Computed values

FrInO2 (I-42d); r²SCAN+D3(BJ)-ATM (remark: doubtful: it includes the strain energy of another functional's geometry); formation energy: -1.7 eV per atom